According to B3LYP-D4/C-PCM with no outer waters, [Ru(CH2N5)(CH3N5)(OH)2(H2O)2] in aqueous solution (octahedral, doublet, ligand bound by 2 ring N, protonated at ring N; ligand, in any protonation state: 5-aminotetrazolate) has a highest ν_harm of 3811 cm⁻¹. According to r²SCAN+rVV10, the reaction O-H* + O-SiH3* → (O)2SiH2* + H2 (later ligand exchange; following O-H* + SiH3(NiPr2) → O-SiH3* + HNiPr2; the grafted Si is bonded to one O of the surface) on Si(100)-2×1 slab with one OH on every dimer atom on one side of the row and one H on every dimer atom on the other (computational cell spanning 1.18 nm^2) (remark: its k-points omit Γ, so the gap may be too wide; may be largely strain) has a slab HOMO energy vs. vacuum after reaction (any gas-phase product removed) of -5.13 eV and a lowest unoccupied energy level of the product slab with respect to vacuum, without any gaseous by-product of -3.58 eV. According to DFT (PBEsol), the band of the rock of CH3 bonded to three Ru (2 modes per cell) at the reacting site before the step Me* → CH2* + H* (earlier: Me is adsorbed alone) on pristine Ru(0001) slab (slab model with a cell area of 1.0 nm²) (remark: not checked against measurements) has an absolute IR intensity A per cell (E-field perpendicular to the surface) of 0.0 km/mol. At the r²SCAN ΔSCF on r²SCAN+rVV10 geometries level, a surface Hf atom (bonded to 4 O and 3 H, and to B of the adsorbate; 0.8 Å below the adsorbate-free surface's top heavy atom) beside reacted B2H6 (split into BH2 (on Hf and O) and BH4 (on Hf)) on pristine (001) facet of m-HfO2 (surface concentration Γ = 0.95 nm⁻²) (remark: its lab check passed, but had no case like this; the surface is metastable, as it has a lower form; other products may be lower; less sure for a transition metal in a compound) shows a Hf 4f7/2 relative binding energy (substrate line set to zero) of -0.15 eV, a Hf 4f7/2 CLS in the initial-state approximation, relative to the substrate peak of -0.34 eV and a core-hole screening contribution to the Hf 4f7/2 BE shift relative to the substrate signal of 0.19 eV. At the r²SCAN with semicore states level, a Ga atom (bonded to 4 O at 1.82 to 1.92 Å) in amorphous oxide of In and Ga in the atomic ratio 1:2 (non-defective cell, melt-quench realization 8) (remark: such values missed their lab check; a learned potential made the glass) shows a gallium-71 quadrupolar coupling C_Q of -16.1 MHz. According to HSE06 hybrid DFT, an O vacancy near the interface of amorphous SiO2 on β-Ga2O3(-201) (2.9 Å into the β-Ga2O3 from interface 1, at a site bonded to 4 Ga) (remark: one site in one model; a metastable level; this method missed its lab check) has an ε(+1/0) − E_VBM(β-Ga2O3) of 2.52 eV, a transition level below conduction band of β-Ga2O3 (+1/0) of 1.68 eV, a trap energy E_T − E_V for the +1/0 transition, with respect to the a-SiO2 valence band of 3.36 eV and a (+1/0) charge transition level below the CBM of amorphous SiO2 of 4.11 eV. At the rev-vdW-DF2 level, the reaction Al(C2H5)3* → Al(C2H5)2* + C2H5* on Al-terminated γ-TiAl(110) precovered with 7.3 Br per nm² (periodic surface cell of 1.37 square nanometres) (remark: this method missed its lab check on clean surfaces' barriers; the layer has a lower arrangement that the search missed; the saddle has no imaginary mode on a rigid slab; the surface itself rearranges; may include a further rebuilding of the surface; the saddle is mainly another motion than the bond's breaking; the clean surface's value is doubtful; it binds differently on the clean surface) shows a change in transition-state energy from the clean surface, with both energies relative to the gas of 0.22 eV. At the PBEsol on HSE06 geometries level, Zr-site Ga next to Zr-site Ta in monoclinic zirconium oxide [P21/c] (charge +1, spin 1/2, about C1 symmetry, nucleus: O with 3 Zr at 2.04 to 2.18 Å, 2.93 Å from the atom with the most spin) (remark: a lower, rearranged state exists) shows a ¹⁷O isotropic hyperfine coupling constant of -2.36 MHz, an anisotropic ¹⁷O hyperfine coupling constant b (A∥ = a + 2b) of -6.81 MHz, an electric quadrupole interaction constant eQV_zz/h of O-17 of -0.99 MHz and a Voronoi spin population of the atom of 0.043 electrons.